Calculated properties

Ta2W2S7Se [Cm], sheet, 2 layers by DFT (LDA) (remark: doubtful) => IP 5.97 eV
Ag$_2$RaSiSe$_4$ [I222] by DFT-PBEsol => compression modulus 37 GPa